Relaxed structures from a DFT study of these cases:
- an N vacancy with added H near the interface of SiO2 on the polar faces of Al0.25Ga0.75N
- an N vacancy near the interface of SiO2 on the polar faces of Al0.25Ga0.75N

They can include metastable forms and reference structures, such as a clean host or a free molecule. Learned potentials proposed many of the starting structures, and made any amorphous part.

A periodic cell (Al20Ga59H7N74O73Si33, charge -2), relaxed in r2SCAN:
266
Lattice="11.4786 0 0 -0.4415 11.4701 0 0.8757 -0.6175 24.9292" pbc="T T T"
N 2.256 8.855 0.398
N 8.452 7.199 0.491
N 4.583 11.071 0.537
N 9.357 4.175 0.635
N 5.389 7.944 0.642
N 6.204 4.912 0.694
N 3.256 5.734 0.669
N 0.113 6.461 0.655
N 1.828 0.43 0.811
N 7.182 1.921 0.811
N 0.987 3.414 0.792
N 10.71 9.579 0.79
N 7.745 10.338 0.788
N 10.329 1.15 0.875
N 4.088 2.72 0.897
Ga 7.988 5.419 1.241
Ga 1.876 7.042 1.231
Ga 10.255 7.73 1.215
Ga 4.053 9.308 1.181
Al 1.004 10.08 1.244
Ga 6.754 0.104 1.31
Ga 3.7 0.868 1.261
Ga 11.107 4.716 1.308
Al 4.979 6.187 1.344
Ga 7.175 8.536 1.292
Al 0.546 1.679 1.414
Ga 8.967 2.41 1.367
Ga 2.738 3.995 1.386
Al 9.443 10.872 1.397
Ga 5.868 3.188 1.455
N 1.05 9.998 3.138
N 6.729 0.115 3.245
N 3.675 0.884 3.219
N 11.12 4.714 3.242
N 7.985 5.467 3.212
N 4.961 6.236 3.236
N 1.927 7.031 3.201
N 10.229 7.739 3.174
N 7.111 8.506 3.22
N 4.059 9.242 3.16
N 0.57 1.679 3.265
N 8.923 2.432 3.297
N 2.756 4.029 3.305
N 9.395 10.819 3.256
N 5.866 3.235 3.354
Ga 1.89 0.35 3.817
Al 5.374 8.008 3.84
Al 2.333 8.78 3.838
Ga 10.73 9.524 3.833
Ga 10.269 1.15 3.893
Ga 7.159 1.902 3.934
Ga 4.076 2.691 3.897
Ga 0.986 3.465 3.92
Ga 9.347 4.229 3.908
Al 6.269 4.996 3.908
Al 3.214 5.773 3.887
Ga 0.122 6.503 3.855
Ga 8.467 7.242 3.871
Ga 7.611 10.299 3.884
Ga 4.521 11.044 3.866
N 1.854 0.357 5.73
N 5.36 8.048 5.733
N 2.355 8.759 5.737
N 10.246 1.144 5.809
N 4.071 2.706 5.81
N 0.953 3.481 5.84
N 9.396 4.237 5.845
N 6.271 4.993 5.797
N 3.183 5.786 5.779
N 0.147 6.474 5.809
N 8.468 7.263 5.808
N 10.709 9.53 5.759
N 7.559 10.331 5.817
N 4.533 11.038 5.802
N 7.132 1.871 5.855
Al 6.694 0.113 6.431
Ga 3.618 0.89 6.377
Ga 0.552 1.649 6.417
Al 11.139 4.728 6.445
Al 1.888 7.022 6.419
Ga 10.254 7.757 6.432
Al 4.081 9.286 6.418
Ga 1.006 10.041 6.406
Ga 9.367 10.806 6.415
Ga 8.915 2.421 6.451
Ga 5.84 3.205 6.494
Ga 2.744 3.99 6.457
Ga 8.027 5.484 6.506
Ga 4.955 6.277 6.504
Ga 7.118 8.529 6.473
N 3.523 0.987 8.247
N 6.69 0.134 8.294
N 0.547 1.623 8.331
N 11.135 4.704 8.321
N 1.896 7.01 8.303
N 4.134 9.263 8.292
N 1.002 10.093 8.325
N 9.357 10.798 8.33
N 8.895 2.415 8.367
N 2.78 3.962 8.395
N 7.982 5.457 8.449
N 10.227 7.761 8.352
N 7.082 8.497 8.42
N 5.812 3.234 8.457
N 5.011 6.27 8.488
Al 1.847 0.377 8.944
Ga 10.243 1.129 8.931
Al 4.048 2.67 8.948
Ga 0.108 6.508 8.95
Ga 7.143 1.862 9.048
Ga 0.989 3.412 9.001
Ga 9.371 4.191 9.018
Ga 2.353 8.838 8.998
Ga 10.725 9.546 9.019
Ga 7.555 10.319 8.96
Ga 4.449 11.119 9.003
Al 6.269 4.977 9.131
Ga 3.214 5.741 9.069
Ga 8.469 7.262 9.081
Al 5.355 8.056 9.139
N 1.891 0.422 10.798
N 10.262 1.146 10.84
N 4.09 2.576 10.833
N 0.974 3.351 10.932
N 9.411 4.122 10.936
N 0.17 6.533 10.869
N 2.435 8.738 10.877
N 10.665 9.537 10.92
N 7.58 10.314 10.865
Ga 3.799 0.576 10.961
N 7.226 1.842 11.026
N 8.487 7.22 11.015
N 6.283 4.927 11.113
N 3.176 5.713 11.066
N 5.357 8.075 11.112
Al 1.894 7.054 11.281
Ga 9.382 10.819 11.344
Al 0.574 1.554 11.46
Ga 5.813 3.058 11.461
Ga 11.208 4.718 11.491
Al 9.004 2.378 11.554
Ga 2.743 3.821 11.641
Ga 7.198 8.544 11.633
Ga 8.146 5.42 11.686
Ga 10.294 7.793 11.681
Ga 4.941 6.246 11.834
Ga 6.901 0.079 11.948
Al 3.949 9.211 11.884
Ga 0.97 10.11 12.083
O 4.508 10.972 12.171
H 5.015 1.094 13.113
O 11.711 1.211 13.129
H 2.793 3.746 13.168
H 10.378 7.81 13.208
O 5.42 1.972 13.313
O 9.223 2.166 13.27
O 11.391 5.126 13.252
O 8.689 5.295 13.425
O 3.228 8.66 13.396
O 7.477 9.012 13.402
O 5.016 6.206 13.704
O 9.119 11.11 13.747
Si 7.5 10.566 13.843
Si 10.311 1.156 13.91
Si 10.104 5.248 14.191
Si 5.326 2.395 14.915
Si 3.241 9.059 14.948
O 6.493 3.503 15.023
O 3.819 2.861 15.137
O 4.156 10.398 15.069
Si 4.402 6.346 15.184
O 10.172 6.536 15.227
O 10.214 4.015 15.25
O 3.067 5.376 15.278
O 6.839 10.687 15.339
O 10.705 1.486 15.458
O 1.248 3.327 15.66
O 3.947 7.816 15.679
Si 2.754 3.882 15.805
O 1.862 9.296 15.802
O 5.648 1.161 15.878
Si 5.363 11.019 15.926
Si 11.173 2.962 15.972
O 7.971 5.433 16.136
Si 7.345 3.94 16.327
O 5.421 6.041 16.437
Si 9.099 6.596 16.408
O 8.644 8.162 16.612
O 10.912 9.591 16.712
O 8.384 2.807 16.822
Si 0.98 9.292 17.15
O 3.126 3.848 17.362
Si 9.468 9.316 17.408
O 5.156 10.505 17.436
O 10.857 3.004 17.583
O 6.291 3.976 17.578
O 8.559 10.642 17.693
Si 5.838 5.5 17.904
O 9.686 6.179 17.868
O 1.054 7.886 18.003
Si 9.337 2.844 18.145
O 1.498 10.475 18.171
O 7.127 6.138 18.703
Si 3.235 4.587 18.768
O 4.56 5.521 18.885
O 9.871 8.821 18.905
Si 5.504 -0.458 18.965
O 9.176 1.476 18.975
O 1.946 5.529 18.977
Si 8.672 5.681 19.033
Si 8.561 -0.009 19.05
O 4.524 0.836 19.086
O 8.874 4.069 19.119
O 6.985 0.066 19.306
Si 1.487 7.035 19.323
Si 1.732 -0.434 19.685
O 3.378 3.362 19.785
O 4.579 9.722 19.841
O 2.121 1.12 19.897
Si 3.6 1.793 20.036
O 2.75 7.787 19.994
O 11.236 10.813 20.111
Si 10.023 9.762 20.217
O 8.706 10.674 20.348
O 9.111 6.378 20.417
O 11.756 6.809 20.403
Si 3.359 9.099 20.714
O 2.202 10.228 20.746
Si 10.362 7.073 21.164
O 10.225 8.671 21.368
O 4.34 1.861 21.462
O 5.766 -0.273 22.068
O 3.664 8.68 22.258
Si 5.239 1.148 22.572
O 10.218 6.47 22.695
O 6.172 8.631 23.102
O 5.314 4.165 23.196
O 11.487 4.232 23.24
O 1.542 7.324 23.188
O 6.439 1.936 23.326
O 10.157 1.917 23.331
O 8.758 4.101 23.309
O 2.729 4.737 23.283
O 1.518 0.895 23.429
O 7.418 6.265 23.367
O 8.174 -0.554 23.512
O 4.696 6.599 23.479
O 8.742 8.345 23.506
Si 2.666 8.402 23.527
Ga 5.994 10.357 23.508
Ga 1.149 5.583 23.64
O 1.962 9.883 23.605
O 10.307 10.373 23.554
O 4.1 0.662 23.698
Ga 6.999 3.728 23.69
Si 8.964 6.768 23.692
Ga 11.254 0.61 23.837
Si 10.181 3.462 23.75
Si 4.182 5.084 23.803
Si 6.153 7.237 23.799
Si 2.679 -0.039 23.986
Si 8.84 9.874 23.952
H 8.021 1.274 24.715
H 1.887 2.794 24.697
H 11.527 9.046 24.699
H 5.049 2.157 24.815

A periodic cell (Al20Ga59H7N74O73Si33, charge -2), relaxed in r2SCAN:
266
Lattice="11.4786 0 0 -0.4415 11.4701 0 0.8757 -0.6175 24.9292" pbc="T T T"
N 2.265 8.854 0.401
N 8.46 7.199 0.494
N 4.589 11.07 0.544
N 9.363 4.173 0.645
N 5.396 7.942 0.65
N 6.21 4.912 0.701
N 3.262 5.734 0.679
N 0.12 6.461 0.664
N 1.835 0.428 0.818
N 7.188 1.918 0.818
N 0.993 3.413 0.801
N 10.717 9.578 0.798
N 7.752 10.334 0.793
N 10.335 1.147 0.882
N 4.094 2.718 0.905
Ga 7.994 5.419 1.245
Ga 1.882 7.043 1.236
Ga 10.261 7.729 1.222
Ga 4.06 9.307 1.186
Al 1.012 10.078 1.248
Ga 6.76 0.101 1.315
Ga 3.706 0.867 1.267
Ga 11.114 4.716 1.315
Ga 7.182 8.533 1.298
Al 0.552 1.677 1.419
Ga 8.973 2.408 1.374
Ga 2.744 3.995 1.393
Al 4.985 6.186 1.351
Al 9.449 10.87 1.403
Ga 5.874 3.187 1.459
N 1.055 9.996 3.147
N 3.68 0.881 3.227
N 7.991 5.466 3.218
N 4.965 6.236 3.245
N 1.931 7.031 3.211
N 10.233 7.738 3.184
N 7.115 8.504 3.228
N 4.064 9.24 3.17
N 6.732 0.112 3.251
N 0.575 1.677 3.272
N 8.929 2.43 3.305
N 2.76 4.028 3.313
N 11.125 4.713 3.251
N 9.4 10.817 3.264
N 5.872 3.233 3.359
Ga 1.895 0.349 3.823
Al 2.339 8.779 3.848
Ga 10.734 9.523 3.84
Ga 10.275 1.148 3.902
Ga 7.163 1.9 3.939
Ga 4.082 2.69 3.901
Ga 0.99 3.462 3.927
Ga 9.35 4.228 3.915
Al 6.274 4.994 3.912
Al 3.218 5.772 3.893
Ga 0.126 6.502 3.863
Ga 8.47 7.241 3.88
Al 5.378 8.007 3.851
Ga 7.615 10.296 3.89
Ga 4.526 11.041 3.875
N 1.857 0.356 5.738
N 5.362 8.049 5.748
N 10.251 1.14 5.821
N 4.074 2.704 5.814
N 0.954 3.477 5.849
N 6.275 4.992 5.8
N 3.184 5.786 5.787
N 0.149 6.474 5.822
N 8.469 7.262 5.819
N 2.357 8.759 5.752
N 10.71 9.529 5.77
N 7.561 10.329 5.823
N 4.535 11.035 5.814
N 7.135 1.867 5.858
N 9.398 4.236 5.852
Al 6.697 0.112 6.441
Ga 3.622 0.89 6.383
Ga 0.556 1.646 6.429
Al 1.891 7.021 6.427
Ga 10.254 7.755 6.44
Al 4.084 9.287 6.437
Ga 1.007 10.042 6.409
Ga 9.363 10.805 6.423
Ga 8.915 2.418 6.458
Ga 5.845 3.202 6.5
Ga 2.747 3.987 6.459
Al 11.14 4.725 6.451
Ga 8.027 5.48 6.515
Ga 4.96 6.271 6.51
Ga 7.12 8.531 6.486
N 6.689 0.13 8.299
N 3.523 0.991 8.252
N 11.137 4.704 8.328
N 1.897 7.014 8.319
N 4.125 9.261 8.323
N 0.998 10.096 8.337
N 9.348 10.794 8.34
N 0.558 1.615 8.35
N 8.899 2.41 8.37
N 2.778 3.965 8.394
N 10.223 7.763 8.367
N 7.081 8.498 8.436
N 5.816 3.23 8.451
N 7.981 5.453 8.458
N 5.014 6.261 8.492
Al 1.869 0.379 8.942
Ga 10.242 1.125 8.942
Al 4.056 2.676 8.953
Ga 0.993 3.413 9.003
Ga 9.369 4.184 9.025
Ga 0.104 6.505 8.958
Ga 2.345 8.833 8.984
Ga 10.704 9.551 9.003
Ga 7.543 10.327 9
Ga 4.454 11.144 9.033
Ga 7.139 1.859 9.07
Ga 3.22 5.735 9.072
Ga 8.461 7.255 9.091
Al 5.358 8.043 9.143
Al 6.269 4.958 9.152
N 1.906 0.359 10.828
N 10.272 1.134 10.845
N 4.074 2.597 10.819
N 0.98 3.332 10.935
N 9.412 4.115 10.94
N 0.158 6.527 10.878
N 2.334 8.781 10.908
N 10.694 9.56 10.929
N 7.571 10.325 10.902
Ga 3.871 0.619 11.042
N 7.232 1.839 11.013
N 8.487 7.228 11.028
N 6.287 4.917 11.119
N 3.171 5.735 11.063
N 5.327 8.045 11.107
Al 1.874 7.035 11.309
Ga 9.352 10.829 11.404
Al 0.568 1.545 11.466
Al 8.992 2.363 11.549
Ga 11.203 4.697 11.499
Ga 5.807 3.038 11.579
Ga 2.751 3.819 11.646
Ga 7.173 8.556 11.628
Ga 0.988 10.093 11.648
Ga 8.141 5.409 11.698
Ga 10.279 7.781 11.693
Ga 4.955 6.214 11.843
Al 3.947 9.162 11.903
Ga 6.796 0.153 12.057
O 4.495 10.861 12.126
O 11.731 1.144 13.122
O 5.53 2.079 13.158
H 2.772 3.799 13.17
O 11.416 5.133 13.25
H 10.438 7.872 13.214
H 0.964 10.083 13.182
O 9.255 2.156 13.26
O 8.724 5.293 13.424
O 3.148 8.61 13.383
O 7.465 8.989 13.397
O 5.024 6.197 13.706
O 9.121 11.083 13.677
Si 7.483 10.54 13.845
Si 10.325 1.131 13.897
Si 10.132 5.227 14.202
Si 5.372 2.382 14.718
Si 3.238 9.007 14.943
O 6.489 3.524 15.039
O 4.201 10.306 15.02
O 3.85 2.805 15.058
O 10.263 3.984 15.241
Si 4.414 6.293 15.194
O 10.196 6.513 15.237
O 3.097 5.309 15.285
O 10.716 1.447 15.446
O 6.874 10.627 15.359
O 5.688 1.136 15.694
O 1.286 3.255 15.666
O 3.912 7.753 15.675
Si 2.81 3.795 15.783
O 1.867 9.295 15.796
Si 5.371 11.015 15.863
Si 11.205 2.918 15.971
O 7.999 5.4 16.152
Si 7.343 3.91 16.335
O 5.446 6.029 16.446
Si 9.114 6.569 16.415
O 8.655 8.136 16.608
O 10.914 9.578 16.7
O 8.397 2.781 16.816
Si 0.982 9.29 17.145
O 3.183 3.774 17.347
Si 9.472 9.295 17.402
O 5.121 10.564 17.392
O 10.872 2.957 17.577
O 6.32 3.958 17.611
O 8.565 10.619 17.69
Si 5.858 5.479 17.914
O 9.708 6.168 17.878
O 1.062 7.887 18
Si 9.348 2.815 18.138
O 1.491 10.48 18.161
Si 3.244 4.557 18.735
O 7.144 6.124 18.717
Si 5.49 -0.444 18.933
O 1.956 5.514 18.906
O 4.567 5.493 18.879
O 9.883 8.802 18.898
Si 8.557 -0.033 19.044
O 9.176 1.451 18.976
Si 8.69 5.658 19.036
O 4.527 0.858 19.085
O 8.9 4.046 19.113
O 6.981 0.041 19.291
Si 1.503 7.011 19.3
Si 1.723 -0.447 19.683
O 3.344 3.361 19.795
O 4.554 9.733 19.807
O 2.126 1.098 19.92
Si 3.595 1.795 20.042
O 2.773 7.751 19.977
O 11.222 10.814 20.1
Si 10.024 9.745 20.209
O 8.696 10.642 20.342
O 9.135 6.35 20.422
O 11.782 6.781 20.396
Si 3.356 9.08 20.691
O 2.172 10.18 20.733
Si 10.387 7.055 21.158
O 10.248 8.654 21.358
O 4.345 1.868 21.465
O 5.767 -0.272 22.072
O 3.668 8.671 22.239
Si 5.244 1.151 22.573
O 10.235 6.467 22.699
O 6.176 8.632 23.114
O 5.321 4.165 23.207
O 1.55 7.324 23.195
O 6.447 1.936 23.329
O 10.16 1.915 23.342
O 8.767 4.103 23.32
O 11.497 4.227 23.253
O 2.735 4.737 23.295
O 1.524 0.894 23.439
O 7.427 6.266 23.372
O 8.181 -0.555 23.52
O 4.703 6.6 23.488
O 8.753 8.344 23.504
Si 2.68 8.4 23.518
Ga 6 10.361 23.51
Ga 1.155 5.584 23.646
O 1.982 9.884 23.605
O 10.315 10.37 23.56
O 4.107 0.669 23.704
Ga 7.006 3.726 23.694
Si 8.977 6.767 23.691
Ga 11.26 0.608 23.842
Si 10.188 3.461 23.76
Si 4.188 5.084 23.811
Si 6.161 7.236 23.805
Si 2.689 -0.039 23.992
Si 8.848 9.871 23.955
H 8.029 1.271 24.722
H 1.892 2.794 24.705
H 11.534 9.043 24.706
H 5.053 2.155 24.822

A periodic cell (Al20Ga59H7N74O73Si33, charge -2), relaxed in r2SCAN:
266
Lattice="11.4786 0 0 -0.4415 11.4701 0 0.8757 -0.6175 24.9292" pbc="T T T"
N 2.262 8.853 0.392
N 8.458 7.199 0.486
N 4.588 11.071 0.534
N 9.362 4.173 0.632
N 5.395 7.942 0.639
N 6.21 4.91 0.692
N 3.262 5.732 0.666
N 0.119 6.458 0.651
N 1.833 0.428 0.808
N 7.186 1.919 0.809
N 0.993 3.413 0.791
N 10.715 9.579 0.786
N 7.75 10.336 0.783
N 10.334 1.149 0.873
N 4.094 2.718 0.898
Ga 7.994 5.418 1.237
Ga 1.881 7.041 1.227
Ga 10.261 7.728 1.208
Ga 4.058 9.308 1.177
Al 1.01 10.079 1.238
Ga 6.758 0.102 1.308
Ga 3.704 0.867 1.26
Ga 11.112 4.714 1.306
Al 4.984 6.185 1.341
Ga 7.181 8.534 1.289
Al 0.551 1.678 1.411
Ga 8.97 2.409 1.364
Ga 2.743 3.994 1.385
Al 9.448 10.87 1.394
Ga 5.873 3.186 1.454
N 1.056 9.997 3.134
N 6.732 0.112 3.243
N 3.68 0.881 3.218
N 11.123 4.711 3.24
N 7.989 5.463 3.209
N 4.965 6.233 3.233
N 1.931 7.03 3.197
N 10.234 7.736 3.167
N 7.115 8.504 3.218
N 4.064 9.241 3.157
N 0.575 1.677 3.262
N 8.924 2.43 3.294
N 2.76 4.027 3.304
N 9.4 10.817 3.255
N 5.87 3.231 3.354
Ga 1.895 0.348 3.817
Al 5.376 8.005 3.834
Al 2.338 8.778 3.836
Ga 10.737 9.52 3.824
Ga 10.273 1.151 3.889
Ga 7.162 1.899 3.936
Ga 4.08 2.688 3.898
Ga 0.99 3.462 3.919
Ga 9.35 4.224 3.908
Al 6.273 4.992 3.906
Al 3.217 5.771 3.884
Ga 0.126 6.5 3.851
Ga 8.473 7.238 3.863
Ga 7.614 10.297 3.882
Ga 4.525 11.043 3.867
N 1.859 0.357 5.73
N 5.359 8.045 5.728
N 2.358 8.757 5.735
N 10.719 9.524 5.749
N 10.249 1.148 5.805
N 4.073 2.703 5.811
N 0.954 3.479 5.838
N 9.396 4.229 5.845
N 6.273 4.989 5.795
N 3.184 5.785 5.775
N 0.149 6.471 5.806
N 8.474 7.255 5.799
N 7.564 10.328 5.819
N 4.537 11.037 5.804
N 7.132 1.864 5.859
Al 6.694 0.11 6.441
Ga 3.622 0.888 6.385
Ga 0.555 1.649 6.418
Al 11.139 4.725 6.443
Al 1.889 7.021 6.416
Ga 10.258 7.754 6.427
Al 4.083 9.287 6.42
Ga 1.013 10.041 6.405
Ga 9.384 10.807 6.391
Ga 8.911 2.414 6.461
Ga 5.842 3.2 6.501
Ga 2.745 3.989 6.454
Ga 8.029 5.478 6.502
Ga 4.955 6.272 6.499
Ga 7.12 8.515 6.451
N 6.702 0.115 8.312
N 3.529 0.985 8.255
N 0.548 1.622 8.333
N 11.129 4.703 8.319
N 1.893 7.012 8.301
N 10.228 7.761 8.349
N 4.132 9.265 8.294
N 1.008 10.096 8.325
N 9.387 10.797 8.302
N 8.883 2.404 8.38
N 2.777 3.966 8.389
N 7.981 5.45 8.444
N 7.085 8.477 8.399
N 5.813 3.228 8.461
N 5.009 6.268 8.48
Ga 10.243 1.127 8.931
Ga 0.108 6.507 8.948
Ga 7.602 10.289 8.867
Al 1.855 0.38 8.952
Al 4.045 2.674 8.952
Ga 0.988 3.415 8.995
Ga 9.366 4.184 9.019
Ga 2.353 8.839 8.998
Ga 10.735 9.544 9.016
Ga 4.444 11.122 9.045
Ga 7.126 1.847 9.09
Al 6.266 4.975 9.131
Ga 3.212 5.743 9.067
Ga 8.473 7.248 9.072
Al 5.35 8.055 9.124
N 1.881 0.432 10.807
N 10.25 1.155 10.842
N 4.07 2.607 10.827
N 7.708 10.229 10.79
N 0.963 3.363 10.924
N 9.398 4.12 10.938
N 0.161 6.537 10.869
N 2.418 8.748 10.88
N 10.676 9.534 10.917
Ga 3.785 0.617 11.025
N 8.484 7.22 11.011
H 7.005 10.929 11.002
N 7.185 1.845 11.064
N 6.277 4.96 11.106
N 3.168 5.727 11.062
N 5.342 8.086 11.096
Al 1.885 7.062 11.288
Ga 9.443 10.84 11.399
Al 0.566 1.573 11.453
Al 8.966 2.374 11.548
Ga 5.782 3.115 11.505
Ga 11.195 4.721 11.488
Ga 2.73 3.834 11.638
Ga 7.173 8.514 11.606
Ga 8.14 5.42 11.691
Ga 10.292 7.795 11.679
Ga 4.929 6.256 11.833
Al 3.932 9.214 11.889
Ga 0.977 10.112 12.077
O 4.419 10.96 12.213
Ga 6.466 0.536 12.55
O 11.683 1.244 13.122
O 5.548 2.093 13.207
H 2.758 3.777 13.165
O 11.39 5.134 13.248
H 10.347 7.822 13.208
O 9.177 2.179 13.273
O 7.395 9.07 13.345
O 8.694 5.304 13.43
O 3.22 8.619 13.394
O 5.025 6.205 13.703
O 9.076 11.129 13.65
Si 10.284 1.185 13.895
Si 7.467 10.585 13.852
Si 10.11 5.245 14.196
Si 5.359 2.408 14.794
Si 3.247 9.021 14.947
O 3.835 2.814 15.07
O 6.478 3.544 15.067
O 4.216 10.32 15.062
O 10.239 4.004 15.245
Si 4.408 6.311 15.188
O 10.183 6.528 15.236
O 3.09 5.323 15.272
O 10.675 1.47 15.449
O 6.89 10.637 15.38
O 5.7 1.139 15.72
O 1.268 3.272 15.665
O 3.909 7.764 15.691
Si 2.786 3.82 15.783
O 1.874 9.309 15.798
Si 5.388 11.011 15.908
Si 11.184 2.939 15.971
O 7.993 5.424 16.165
Si 7.345 3.938 16.359
O 5.44 6.031 16.44
Si 9.114 6.593 16.422
O 8.658 8.162 16.615
O 10.917 9.601 16.709
O 8.388 2.798 16.833
Si 0.987 9.304 17.143
O 3.173 3.798 17.342
Si 9.477 9.317 17.413
O 5.157 10.566 17.432
O 10.865 2.98 17.58
O 6.315 3.98 17.629
O 8.569 10.641 17.709
Si 5.85 5.505 17.917
O 9.704 6.19 17.884
O 1.058 7.899 17.997
Si 9.345 2.837 18.152
O 1.503 10.49 18.162
Si 3.241 4.574 18.735
O 7.137 6.152 18.717
O 1.95 5.526 18.909
O 4.557 5.521 18.877
O 9.885 8.819 18.908
Si 5.509 -0.438 18.972
O 9.182 1.475 18.993
Si 8.683 5.685 19.042
Si 8.57 -0.013 19.068
O 4.537 0.86 19.1
O 8.892 4.072 19.119
O 6.995 0.06 19.327
Si 1.497 7.024 19.299
Si 1.736 -0.432 19.681
O 3.361 3.373 19.785
O 4.572 9.729 19.825
O 2.131 1.117 19.909
Si 3.601 1.808 20.045
O 2.763 7.769 19.977
O 11.237 10.825 20.102
Si 10.039 9.759 20.22
O 9.125 6.378 20.427
O 11.775 6.786 20.39
O 8.716 10.662 20.361
Si 3.359 9.088 20.698
O 2.193 10.207 20.734
Si 10.387 7.066 21.162
O 10.266 8.666 21.365
O 4.342 1.881 21.471
O 5.764 -0.266 22.064
O 3.668 8.673 22.242
Si 5.242 1.155 22.572
O 10.236 6.47 22.696
O 6.176 8.633 23.101
O 5.324 4.168 23.192
O 11.496 4.226 23.238
O 1.549 7.322 23.183
O 6.446 1.937 23.327
O 10.16 1.916 23.329
O 8.766 4.104 23.307
O 2.736 4.736 23.28
O 1.523 0.892 23.427
O 7.426 6.267 23.363
O 8.178 -0.555 23.508
O 4.702 6.6 23.477
O 8.752 8.345 23.494
Si 2.675 8.399 23.517
Ga 5.996 10.361 23.502
Ga 1.156 5.581 23.636
O 1.975 9.883 23.598
O 10.312 10.374 23.551
O 4.105 0.666 23.698
Si 10.188 3.461 23.748
Ga 7.006 3.729 23.688
Si 8.974 6.768 23.685
Ga 11.258 0.61 23.834
Si 4.189 5.083 23.799
Si 6.16 7.237 23.795
Si 8.845 9.873 23.946
Si 2.685 -0.04 23.984
H 8.024 1.272 24.713
H 1.892 2.794 24.695
H 11.532 9.046 24.694
H 5.055 2.156 24.815
